DFT results

We ran rVV10 on Ca2SCl2 [R-3m] and found that its compression modulus is 27 GPa.
We ran DFT (PBEsol) on IrLa2Ca [R-3m] and found that its compression modulus is 23 GPa.
We ran rigid-ion Morse (force field) on SnZn2GeO6 [R3] and found that its compression modulus is 210 GPa.
We ran r2SCAN meta-GGA on SnIn2CdAs3P [Cm] and found that its compression modulus is 59 GPa.
When GdCoSi3 [Fmm2] is calculated with PET-OMat-S (machine-learned potential), the compression modulus is 118 GPa.
We ran DFT (PBEsol) on GaPd2La [R-3m] and found that its compression modulus is 95 GPa.
We ran PET-OMAD-S (machine-learned potential) on InSc3N2 [P6_3/mmc] and found that its compression modulus is 121 GPa.
We ran HSE06 hybrid DFT on AcLaTl2Se4 [P2/m] and found that its compression modulus is 35 GPa.